r2SCAN+rVV10 gives CaTl$_{2}$Bi (P4/mmm) a density of 9.33 g/cm³, an energy above competing phases of 25 meV/atom, a cohesive energy of 2.81 eV/atom and a states at Fermi level of 0.30 per eV per atom.
hybrid DFT (HSE06) gives Ca3Ga2N4 (C2/c) a calculated least direct gap of 3.18 eV and a calculated band gap with spin-orbit coupling of 3.18 eV.
DFT (r2SCAN) gives La$_{5}$Mo$_{2}$O$_{12}$ (C2/m) a density of 6.16 g/cm³, an energy above competing phases of -13 meV/atom and a cohesive energy of 6.68 eV/atom.
DFT (r2SCAN) gives Nb$_{5}$Cu (P4/mmm) a net magnetic moment of 0.00 μB/atom.
DFT (r2SCAN) gives Y$_{8}$Sc$_{23}$VO$_{48}$ (P2) a density of 4.23 g/cm³, an energy above competing phases of 39 meV/atom and a cohesive energy of 7.12 eV/atom.
DFT (r2SCAN) gives Rh$_{2}$Si (I4/mcm) a net magnetic moment of 0.00 μB/atom.
r2SCANh predicts that ordered CdTe$_{0.2}$Se$_{0.8}$ (P3m1) has a volume of 29.9 Å³/atom.
r2SCAN+rVV10 predicts that Ag$_{2}$CdSiTeSe$_{3}$ (P1) has a density of 5.69 g/cm³, an energy above competing phases of 51 meV/atom and a cohesive energy of 3.23 eV/atom.
hybrid DFT (HSE06) gives inverse spinel Zn$_{2}$SnO$_{4}$ (Imma) a volume of 11.6 Å³/atom.
DFT (r2SCAN) gives a (1 0 -1)-oriented surface of SiPN$_{3}$ (P2$_{1}$) a surface energy of 1.40 J/m2.
DFT (r2SCAN) gives CsCl-type IrGa a shear modulus of 69 GPa and a Young's modulus of 188 GPa.
G₀W₀@r2SCAN gives Rb2SnAs2Se6 (P-3) a calculated band gap by G0W0 of 1.46 eV.
r2SCAN+rVV10 gives Li$_{2}$ZnSnS$_{4}$ (Pc) a density of 3.21 g/cm³, an energy above competing phases of -5 meV/atom and a cohesive energy of 3.64 eV/atom. In the lab, Li2ZnSnS4 (phase not stated) shows a density of 3.173 g/cm³ (calculated from X-ray cell).
r2SCAN+rVV10 predicts that ordered Hg$_{0.5}$Zn$_{0.5}$S (R3m) has a flatness of the equilibrium shape of 1 and a mean surface energy of the equilibrium shape of 0.46 J/m².
DFT (r2SCAN) gives Mg$_{3}$Au (P6$_{3}$/mmc) a formation energy of -0.41 eV/atom.
DFT (r2SCAN) predicts that the (131) surface of LaPd3Pt2 (Cmmm) has a surface energy of 1.51 J/m2.
r2SCAN+rVV10 predicts that a F interstitial in VTe$_{4}$ (P4/mcc) has a volume that one added F atom takes up of 27.2 Å³ and a change of the cell's net moment with one F atom added of 2.49 μB.
DFT (r2SCAN) predicts that PbSi$_{7}$ (P-43m) has a bulk modulus of 82 GPa.
G₀W₀@r2SCAN predicts that Y$_{2}$Br$_{3}$ (C2/m) has a calculated band gap by G0W0 of 1.37 eV.
DFT (PBEsol) gives Nb$_{14}$S$_{5}$ (Pnma) a formation energy of -0.66 eV/atom.
r2SCAN+rVV10 gives MgRhIn$_{4}$ (I4/mcm) an elongation of the equilibrium shape of 1.04, a flatness of the equilibrium shape of 1, a share of the equilibrium shape on its main form of face of 21 %, a mean surface energy of the equilibrium shape of 0.94 J/m², a formation energy of a 5 nm particle of -0.143 eV per atom and a sphericity of the equilibrium shape of 0.98.
hybrid DFT (HSE06) gives Sr$_{7}$Cu$_{8}$ZnO$_{16}$ (Cm) a density of 5.72 g/cm³ and an energy above competing phases of 78 meV/atom.
DFT (r2SCAN) predicts that PuNi$_{2}$Ga (P6$_{3}$/mmc) has a largest atomic moment of 4.63 μB, a magnetisation of 0.00 T, a size of the spin polarisation at Fermi level of 0.00 % and a lead of parallel spins over the best other order of -26 meV per magnetic atom.
r2SCAN+rVV10 predicts that a (1 0 0)-oriented surface of La$_{5}$SnSe$_{4}$ (I4/m) has a surface energy of 0.92 J/m2.